| compound | system | method | remark | result |
|---|---|---|---|---|
| clean strained Si(001)-(2×1), ε_∥ = +3.0% | neutral Ge atom on Si's site, 2.51 nm² surface cell | r2SCAN+rVV10 | - | avg. Ge-host bond length (top atomic layer) 2.48 Å; ⟨d(Ge–host)⟩ for Ge in atomic layer 2 2.44 Å; mean length of the Ge atom's bonds to the host (in the third atomic layer (between the dimer rows)) 2.46 Å; mean length of the Ge atom's bonds to the host (in the third atomic layer (under a dimer row)) 2.43 Å; mean length of the Ge atom's bonds to the host (in the fourth atomic layer (between the dimer rows)) 2.45 Å; mean length of the Ge atom's bonds to the host (in the fourth atomic layer (under a dimer row)) 2.40 Å |
| adsorbate-free Sb-terminated Si(001) surface with 2×1 periodicity | neutral Ge atom on Si's site, 2.36 nm² surface cell | r2SCAN+rVV10 | includes a rearrangement of the surface | mean length of the Ge atom's bonds to the host (in the third atomic layer (under a dimer row)) 2.37 Å |